Calculated properties

Formula; Symmetry; System; Functional; Remark; Result; lab value
NiPtFe₂; P3m1; -; DFT-LDA; doubtful: it includes the strain energy of another functional's geometry; formation energy 0.1 eV per atom; -
α-quartz SiO2; P3221; +2.4% biaxial strain in the (0001) plane; DFT (PBEsol); -; "E(ε) − E(0) 2.495 meV atom⁻¹; average in-plane stress (σxx + σyy)/2 (tensile > 0) 1.641 GPa"; -
AlInPSb; R3m; (0001) plane strained biaxially by +1.2%; PET-OMat-S (machine-learned potential); -; "E(ε) − E(0) 2.126 meV atom⁻¹; average in-plane stress (σxx + σyy)/2 (tensile > 0) 0.999 GPa"; -
Sn₅Se₂Te₃; R3̄m; -; DFT (PBEsol); -; mean atomic volume 29 Å^3/atom; -
GeSi2N4; Pm; +1.5% uniaxial strain along [100]; GFN1-xTB (tight binding); -; mean atomic volume 12 Å^3/atom; -
brookite TiO₂; -; -; DFT (PBEsol); -; hole effective mass (harmonic mean over directions) 1.454 mₑ; TiO2 (anatase, I41/amd): hole mass = 0.8 m_e
HT-CoLiO₂; -; biaxially strained by +3% in the (0001) plane, cell otherwise fixed; DFT (PBE); -; minimum optical phonon frequency ω_min at the Γ point (imaginary modes negative) 172.3 cm-1; -
ZrGeTi2O8; P3; at 8 GPa; GLLB-SC; -; calculated min. direct gap 7.163 eV; -
VTaO4; Cmmm; at 20 GPa; MS2; -; "electronic density of states near the Fermi level (within about 0.2 eV) 0.276 states/eV per atom; degree of spin polarisation around EF 73.03 %; highest spin moment of any atom 1.676 μB"; -
Zn₂SSe; P3m1; (0001) plane strained biaxially by +1%; DFT-LDA; -; minimum optical phonon frequency ω_min at the Γ point (imaginary modes negative) 58.61 cm-1; -
Ge₂PBr; -; isolated sheet, biaxial strain ε∥ = +2%; DFT (PBEsol); without LO-TO splitting; highest optical phonon frequency at Γ 371 cm-1; -
TiHfO₄; Pmmn; P = 2 GPa; DFT (PBEsol); -; "longest O–neighbour distance in the first coordination sphere 2.007 Å; ΔV/V0 -1.071 %"; -
PbFCl-type CaFCl; -; -; DFT (PBEsol); -; minimum optical phonon frequency ω_min at the Γ point (imaginary modes negative) 140.4 cm-1; -
CuSe; P4/nmm; -; PBE+D3(BJ); -; electronic density of states near the Fermi level (within about 0.2 eV) 0.680 states/eV per atom; -
GaBiTe₃; -; isolated sheet, lattice parameters set to BiSbTe₃ values; DFT-LDA; doubtful; CBM depth below vacuum 4.5 eV; -
liberite (BeLi₂SiO₄); -; uniaxial strain ∥ [010]: +0.75%; HSE06@PBE; -; calculated min. direct gap 8.173 eV; -
NaN₃; C2/m; P = 4.5 GPa; GLLB-SC; -; hole effective mass (harmonic mean over directions) 2.960 mₑ; -
half-Heusler NiHfSi; -; -; PET-OMat-S+D3(BJ) (machine-learned potential); -; formation energy -0.8 eV per atom; -
GaInO₃; Cm; -; DFT (PBE); doubtful; hole effective mass (harmonic mean over directions) 5.546 mₑ; -
WVS4; P-6m2; on the lattice of WMoS4; PBE+D3(BJ); -; "electronic density of states near the Fermi level (within about 0.2 eV) 0.289 states/eV per atom; degree of spin polarisation around EF -36.26 %; highest spin moment of any atom 0.721 μB"; -
Al₃Ga₂As₅; I4̄m2; (001) plane strained biaxially by +0.8%; r2SCAN+D3(BJ); -; effective mass of electrons 0.16 mₑ; -
TaZrC₂; Pmm2; -; DFT (PBEsol); -; "cell length a 3.217 Å; lattice constant b 4.537 Å; length of lattice vector c 9.667 Å; crystallographic density Dx 10.46 g/cm^3; mean nearest-neighbour distance 2.250 Å; minimum first-shell distance around C 2.228 Å"; -
Ga₃ScO₆; R3; -; PBEsol0; -; calculated min. direct gap 5.915 eV; -
LuScO3; C2/m; -; MACE-MPA-0 (machine-learned potential); -; mean atomic volume 13 Å^3/atom; -